DFT results

1. trigonal LuY<sub>2</sub>LaO<sub>6</sub> in P3m1, no. 156, (11-20) face, film 3.7 angstroms in thickness: DFT-r2SCAN VBM depth below vacuum 4.67 eV
2. orthorhombic SrF<sub>2</sub> in Pnma, no. 62, (001) face, film 3.7 angstroms in thickness: DFT-PBEsol VBM depth below vacuum 8.58 eV; vs experiment: SrF2 (Fm-3m): ionisation energy = 10.96 eV (printed as work function, Fermi energy plus half the gap)
3. trigonal AlB<sub>2</sub>N<sub>3</sub> in P3m1, no. 156, (11-20) face, film 4.1 angstroms in thickness: DFT-PBEsol VBM depth below vacuum 5.11 eV
4. trigonal ordered Cd<sub>0.5</sub>Zn<sub>0.5</sub>Te in P3m1, no. 156, (11-20) face, film 4.4 angstroms in thickness: HSE06@PBE VBM depth below vacuum 6.11 eV
5. 2H-AlP, (10-10) face, film 13.4 angstroms in thickness: HSE06@PBE VBM depth below vacuum 6.17 eV
6. CuGaSeTe in Cc, (010) surface, 4.1 Å film: DFT-PBEsol VBM depth below vacuum 5.34 eV
7. monoclinic BaNCSCl in P2<sub>1</sub>/m, no. 11, (010) face, film 4.6 angstroms in thickness: PBE0@PBE VBM depth below vacuum 7.57 eV
8. trigonal ordered Ge<sub>0.5</sub>SiSn<sub>0.5</sub>C in P3m1, no. 156, (11-20) face, film 7.1 angstroms in thickness: PBE+D3 VBM depth below vacuum 4.20 eV
9. CuPt-ordered InP<sub>0.5</sub>As<sub>0.5</sub> in R3m, no. 160, (11-20) face, film 10.6 angstroms in thickness: revPBE VBM depth below vacuum 4.88 eV
10. Sn<sub>2</sub>MgGeO<sub>4</sub>, isolated sheet: DFT-HSE06 (remark: doubtful) VBM depth below vacuum 5.87 eV
11. orthorhombic AlGaTlP<sub>3</sub> in Imm2, no. 44, (010) face, film 6.0 angstroms in thickness: DFT (LDA) VBM depth below vacuum 5.28 eV
12. orthorhombic BN in Fmm2, no. 42, isolated sheet, 2-layer-thick film: r2SCAN+rVV10 VBM depth below vacuum 5.98 eV